DFT results

r²SCAN, from the optical spectrum gives CrAl7 (space group Fm-3m) a ħω_p (Drude) of 6.70 eV.